Simulation summary

* AlSb (P3m1), Ge_Al, 1 in 18: DFT-PBE (remark: doubtful) total spin moment m_s of the cell 0.179 μ_B, highest spin magnetic moment among all atomic sites 0.017 μ_B
* ZnSnSe2 (Pm), Sb_Sn, 1 in 8: DFT-PBEsol (remark: doubtful) total spin moment m_s of the cell 0.973 μ_B
* InGa3Se3S (P3m1), P_Se (site 1 of 3), 1 in 12: DFT-HSE06 (remark: doubtful) total spin moment m_s of the cell 0.500 μ_B, highest spin magnetic moment among all atomic sites 0.118 μ_B
* Al4P3As (Cm), neutral V_As, 32-atom cell: DFT (LDA) total spin moment m_s of the cell 0.943 μ_B, highest spin magnetic moment among all atomic sites 0.041 μ_B
* YScAl2N4 (R-3m), neutral Sc vacancy, 32-atom cell: DFT-PBEsol (remark: doubtful: the moment doesn't fit the electron count, so bands are partly filled on this k-mesh) total spin moment m_s of the cell 1.831 μ_B, highest spin magnetic moment among all atomic sites 0.159 μ_B
* Li2CuMoWO8 (P1), neutral Cu_Li (site 2 of 2), 26-atom cell: r2SCAN+rVV10 total spin moment m_s of the cell 2 μ_B, highest spin magnetic moment among all atomic sites 0.513 μ_B
* Sb4PTe5, isolated sheet, middle pair: DFT-PBE (remark: doubtful) total spin moment m_s of the cell 0.154 μ_B, highest spin magnetic moment among all atomic sites 0.040 μ_B, energy of the pair relative to the two isolated defects 0.104 eV
* Cd6SSe5 (R3), Sb_Cd (site 1 of 4), 1 in 12: AM05 (remark: doubtful) total spin moment m_s of the cell 0.482 μ_B, highest spin magnetic moment among all atomic sites 0.122 μ_B
* Ge7Si5 (P3m1), P substituting for Si (site 5 of 5), 5% P: DFT-r2SCAN (remark: doubtful: the moment doesn't fit the electron count, so bands are partly filled on this k-mesh) total spin moment m_s of the cell 0.558 μ_B, highest spin magnetic moment among all atomic sites 0.043 μ_B
* YGaAl4N6 (Cm), neutral V_N (site 1 of 6), 36-atom cell: DFT-r2SCAN total spin moment m_s of the cell 1 μ_B, highest spin magnetic moment among all atomic sites 0.168 μ_B
* YInN2 (R-3m), neutral V_N, 28-atom cell: DFT-r2SCAN total spin moment m_s of the cell 1.005 μ_B, highest spin magnetic moment among all atomic sites 0.078 μ_B
* MgZn3O4 (P3m1), neutral V_Mg, 32-atom cell: DFT-r2SCAN (remark: doubtful: the moment doesn't fit the electron count, so bands are partly filled on this k-mesh) total spin moment m_s of the cell 1.722 μ_B, highest spin magnetic moment among all atomic sites 0.329 μ_B
* Ga2PSb (R3m), neutral V_Ga (next to 3 P and 1 Sb), 32-atom cell: DFT-PBEsol (remark: doubtful) total spin moment m_s of the cell 0.475 μ_B, highest spin magnetic moment among all atomic sites 0.037 μ_B
* rhombohedral BaTiO3, neutral V_Ba, 35-atom cell: AM05 total spin moment m_s of the cell 1.998 μ_B, highest spin magnetic moment among all atomic sites 0.121 μ_B
* In4Ga4S3Se5 (Pm), neutral In vacancy (next to 1 Ga and 3 Se), 32-atom cell: PBE+D3(BJ) (remark: doubtful: the moment doesn't fit the electron count, so bands are partly filled on this k-mesh) total spin moment m_s of the cell 0.630 μ_B, highest spin magnetic moment among all atomic sites 0.106 μ_B
* Ge3TiO8 (C2/m), Bi_Ge (site 1 of 2), 11.1% Bi: DFT-r2SCAN (remark: doubtful) total spin moment m_s of the cell 0.924 μ_B
* LiLa4AuO8 (Cmmm), neutral V_La (site 2 of 2), 28-atom cell: DFT-PBEsol total spin moment m_s of the cell 2.998 μ_B, highest spin magnetic moment among all atomic sites 0.369 μ_B
* In5Al2As5Sb2 (R3m), Si substituting for Al (next to 1 As and 3 Sb), 25% Si: DFT-PBEsol (remark: doubtful) total spin moment m_s of the cell 0.257 μ_B, highest spin magnetic moment among all atomic sites 0.053 μ_B
* YSc2InN4 (Pmm2), neutral N_i, 32-atom cell: DFT-PBE total spin moment m_s of the cell 1 μ_B, highest spin magnetic moment among all atomic sites 0.196 μ_B
* HfZrSnSe6 (P3m1), As_Se (site 1 of 6), 1 in 24: DFT-PBE (remark: doubtful: the moment doesn't fit the electron count, so bands are partly filled on this k-mesh) total spin moment m_s of the cell 0.868 μ_B, highest spin magnetic moment among all atomic sites 0.352 μ_B
* ZrSe2 (P-3m1), Sb_Se, under +0.75% of biaxial strain in the (0001) plane, 1 in 18: DFT-HSE06 (remark: doubtful) total spin moment m_s of the cell 1 μ_B
* rhodochrosite (MnCO3) (R-3c), neutral V_C, 40-atom cell: DFT-PBE total spin moment m_s of the cell 2 μ_B, highest spin magnetic moment among all atomic sites 4.196 μ_B
* tetragonal SrTiO3, neutral V_Ti, 40-atom cell: HSEsol (remark: doubtful) total spin moment m_s of the cell 4 μ_B
* beta-NaS (P6_3/mmc), Sb_S, under +1% of biaxial strain in the (0001) plane, 1 in 16: DFT-PBEsol total spin moment m_s of the cell 0.997 μ_B, highest spin magnetic moment among all atomic sites 0.229 μ_B